With r2SCAN meta-GGA, we obtain for intermetallic TaCo₄Zn₃ (space group I4/mmm) a states at the Fermi level per eV per atom of its element (Ta 5d) of 0.30, a states at the Fermi level per eV per atom of its element (Co 3d) of 0.49 and a states at the Fermi level per eV per atom of its element (Zn 3d) of 0.018.
With r2SCAN meta-GGA, we obtain for zirconium tin antimonide (Zr₂SnSb₃) (space group P4̄m2) a states at the Fermi level per eV per atom of its element (Zr 4d) of 0.46, a states at the Fermi level per eV per atom of its element (Sn 5s) of 0.041, a states at the Fermi level per eV per atom of its element (Sn 5p) of 0.16, a states at the Fermi level per eV per atom of its element (Sb 5s) of 0.022 and a states at the Fermi level per eV per atom of its element (Sb 5p) of 0.23.
With r2SCAN meta-GGA, we obtain for nickel iridium boride (Ni₃IrB₂) (space group C2/m) a states at the Fermi level per eV per atom of its element (Ni 3d) of 0.49, a states at the Fermi level per eV per atom of its element (Ir 5d) of 0.46 and a states at the Fermi level per eV per atom of its element (B 2p) of 0.096.
Calculations on oP10-chromium tetraboride with r2SCAN meta-GGA yield a states at the Fermi level per eV per atom of its element (Cr 3d) of 0.26 and a states at the Fermi level per eV per atom of its element (B 2p) of 0.024.
Calculations on intermetallic Rh₅CuIn₆ (space group P2/m) with r2SCAN meta-GGA yield a states at the Fermi level per eV per atom of its element (Rh 4d) of 0.57, a states at the Fermi level per eV per atom of its element (Cu 3d) of 0.099, a states at the Fermi level per eV per atom of its element (In 5s) of 0.028 and a states at the Fermi level per eV per atom of its element (In 5p) of 0.22.
Calculations on strontium gold germanide (Sr₃Au₃Ge₂) (space group Cmcm) with r2SCAN meta-GGA yield a states at the Fermi level per eV per atom of its element (Sr 4d) of 0.22, a states at the Fermi level per eV per atom of its element (Au 5d) of 0.073, a states at the Fermi level per eV per atom of its element (Ge 4s) of 0.014 and a states at the Fermi level per eV per atom of its element (Ge 4p) of 0.47.
With r2SCAN meta-GGA, we obtain for Sc₃CSe₂ (space group Immm) a states at the Fermi level per eV per atom of its element (Sc 3d) of 0.59, a states at the Fermi level per eV per atom of its element (C 2p) of 0.056 and a states at the Fermi level per eV per atom of its element (Se 4p) of 0.051.
With r2SCAN meta-GGA, we obtain for Pt₂GeSi₂ (space group P2₁/m) a states at the Fermi level per eV per atom of its element (Pt 5d) of 0.17, a states at the Fermi level per eV per atom of its element (Ge 4s) of 0.051, a states at the Fermi level per eV per atom of its element (Ge 4p) of 0.32 and a states at the Fermi level per eV per atom of its element (Si 3p) of 0.32.
With r2SCAN meta-GGA, we obtain for intermetallic MoBe₂₂ (space group Fd3̄m) a states at the Fermi level per eV per atom of its element (Mo 4d) of 0.63.
Calculations on gallium hafnium sulfide (GaHfS) (space group P4/nmm) with r2SCAN meta-GGA yield a states at the Fermi level per eV per atom of its element (Ga 4s) of 0.027, a states at the Fermi level per eV per atom of its element (Ga 4p) of 0.38, a states at the Fermi level per eV per atom of its element (Hf 5d) of 0.56 and a states at the Fermi level per eV per atom of its element (S 3p) of 0.068.
With r2SCAN meta-GGA, we obtain for intermetallic InGa₆Al (space group Amm2) a states at the Fermi level per eV per atom of its element (In 5s) of 0.11, a states at the Fermi level per eV per atom of its element (In 5p) of 0.27, a states at the Fermi level per eV per atom of its element (Ga 4s) of 0.10, a states at the Fermi level per eV per atom of its element (Ga 4p) of 0.33 and a states at the Fermi level per eV per atom of its element (Al 3p) of 0.30.
Calculations on In3AlTe4 (space group Pmn21) with r2SCAN+rVV10 yield a states at the Fermi level per eV per atom of its element (In 5s) of 0.22, a states at the Fermi level per eV per atom of its element (In 5p) of 0.11, a states at the Fermi level per eV per atom of its element (Al 3p) of 0.080, a states at the Fermi level per eV per atom of its element (Te 5s) of 0.016 and a states at the Fermi level per eV per atom of its element (Te 5p) of 0.20.
With r2SCAN meta-GGA, we obtain for intermetallic Y₅Pd₂Ga (space group I4/mcm) a states at the Fermi level per eV per atom of its element (Y 4d) of 1.14, a states at the Fermi level per eV per atom of its element (Pd 4d) of 0.14, a states at the Fermi level per eV per atom of its element (Ga 4s) of 0.023 and a states at the Fermi level per eV per atom of its element (Ga 4p) of 0.65.
With r2SCAN meta-GGA, we obtain for nickel silver antimonide (Ni₃AgSb₈) (space group R3̄) a states at the Fermi level per eV per atom of its element (Ni 3d) of 0.31, a states at the Fermi level per eV per atom of its element (Ag 4d) of 0.073, a states at the Fermi level per eV per atom of its element (Sb 5s) of 0.038 and a states at the Fermi level per eV per atom of its element (Sb 5p) of 0.28.
Calculations on intermetallic Sr₄Mg₃Ga (space group P4/mmm) with r2SCAN meta-GGA yield a states at the Fermi level per eV per atom of its element (Sr 4d) of 0.86, a states at the Fermi level per eV per atom of its element (Ga 4s) of 0.036 and a states at the Fermi level per eV per atom of its element (Ga 4p) of 0.75.
With r2SCAN meta-GGA, we obtain for YTiAs2 (space group R-3m) a states at the Fermi level per eV per atom of its element (Y 4d) of 0.22, a states at the Fermi level per eV per atom of its element (Ti 3d) of 1.01, a states at the Fermi level per eV per atom of its element (As 4s) of 0.004 and a states at the Fermi level per eV per atom of its element (As 4p) of 0.11.